DFT results

Al(N(CH3)2)3 adsorbed on Al/Sc-terminated Al3Sc(111) precovered with 15.3 Al per nm², 2.03 nm² cell / optB88-vdW//rev-vdW-DF2 (remark: the same calculation in rev-vdW-DF2 missed its lab check on clean surfaces; the surface itself rearranges) / adsorption energy (negative values indicate binding): -2.81 eV / adsorption energy difference from the bare surface (positive if weaker): -0.68 eV
amorphous indium gallium zinc oxide with an atomic ratio of In:Ga:Zn = 3:2:1, Zn atom (with a share of the trapped electrons; neighbours O at 1.96, 2.06 and 2.16 Å; nearest metal Ga at 2.33 Å; 1.83 Å from the defect) at an O vacancy holding one H (charge -1; as H on metal; the missing O was bonded to 1 In, 1 Ga and 2 Zn; nearest metals Ga at 1.8 Å, Zn at 1.8 Å, In at 2.4 Å, Zn at 2.4 Å and Ga at 2.6 Å) / HSE06 ΔSCF on r2SCAN geometries (remark: not checked against measurements; a learned potential made the glass; it may ionize in a larger cell; metals trap two of the electrons, and in HSE06 such forms are almost never as stable as charge +1; without the cell's charged background, about 0.2 eV higher per unit of positive charge) / core-electron binding energy shift ΔCEBE of Zn 2p from the Zn mean in the defect-free film: -0.15 eV
HfO2(-111) (monoclinic, clean surface), surface Hf atom (bonded to 6 O, and to Cl of the adsorbate; 1.1 Å below the adsorbate-free surface's top heavy atom; one of 2 alike) beside intact adsorbed AlCl3, at a coverage of 0.76/nm² / HSE06 ΔSCF on r2SCAN+rVV10 geometries (remark: its lab check passed, but had no case like this; its calibration, in a metal, may not carry over; less sure for a transition metal in a compound) / BE(Hf 4f7/2) relative to E_vac of the surface prior to adsorption (single-line experimental calibration): 21.76 eV
amorphous indium-gallium oxide (1:5 In:Ga), O atom (neighbours Ga at 1.87 Å (which has 4 O), Ga at 1.87 Å (4 O), Ga at 2.27 Å (5 O); 2.55 Å from the defect) at an O vacancy holding one H (charge 0; as H on metal; the missing O was bonded to 3 Ga; nearest metals Ga at 2.1 Å, Ga at 2.3 Å, Ga at 2.5 Å, Ga at 3.2 Å and In at 3.4 Å) / HSE06 on r2SCAN geometries (remark: not checked against measurements; a learned potential made the glass; this form is never the stable one in HSE06) / ¹⁷O Fermi contact term: -77.0 MHz / ¹⁷O hyperfine coupling Axx (smallest-magnitude principal value): -65.0 MHz / ¹⁷O hyperfine coupling Ayy (intermediate-magnitude principal value): -65.0 MHz / ¹⁷O hyperfine principal value (largest in magnitude): -101 MHz
cubic yttrium oxide, Ca_{Y}-F_{O}, charge -1, spin 1/2, on the Y site with 6 O at a mean 2.28 Å, about C1 symmetry, nucleus: O with 4 Y at 2.21 to 2.30 Å, 4.55 Å from the atom with the most spin / PBEsol on HSE06 geometries (remark: the sign means little, as η is near 1) / nuclear quadrupole coupling constant of ¹⁷O: -1.07 MHz
diamond cubic Si (space group Fd-3m), Sn on Si's site next to Te on Si's site, in its lowest form at each charge / DD-r2SCAN / lowest principal elastic dipole moment at charge +1 and EF = Ev (positive sign: defect expands the lattice): 11.2 eV / median eigenvalue of Pij for q = +1 and EF = Ev (positive = lattice expansion): 16.3 eV / highest elastic dipole principal value for the defect with charge +1, Fermi level at the top of the valence band (expansion positive): 16.3 eV
the aqueous cleavage of the Si-Ge bond of SiH(OH)2-GeH3 (a cluster model of SiGe) by F⁻ with NH4⁺, 3 further explicit waters, etchant at 1 mol/L, its parts already together, associative path / r2SCAN-D4/SMD//B3LYP-D4 (remark: this method missed its lab check) / Gibbs free energy of the reactant complex relative to the separated reactants at 25 °C: 2.9 kJ mol⁻¹ / free energy of the Si–F bond-forming transition state TS1 relative to the isolated reactants at 25 °C: 32.1 kJ mol⁻¹ / ΔG of the first intermediate (adduct) vs. separated reactants at 25 °C: 25.0 kJ mol⁻¹ / Gibbs energy of the Si–Ge cleavage transition state (TS2) at 25 °C measured from the reactants at infinite separation: 29.9 kJ mol⁻¹ / ΔG of the second intermediate vs. separated reactants (bond broken, new group bound to the center, 25 °C): 1.9 kJ mol⁻¹ / free energy of the H-transfer transition state TS3 relative to the isolated reactants at 25 °C: 1.3 kJ mol⁻¹
Ti at the Σ9 (221)[1-10] symmetric tilt grain boundary in fcc Ir, substituting for Ir 3.7 Å from the boundary plane, one solute atom per 0.89 nm² / r2SCAN (remark: this method missed its lab check) / segregation energy ΔE_seg from a bulk Ir substitutional site (negative if bound): -0.23 eV